| Formula | Space group | Method | Volume [Å³ per atom] |
|---|---|---|---|
| GaTaO4 (gallium orthotantalate) | No. 119 | PBEsol | 12.2 |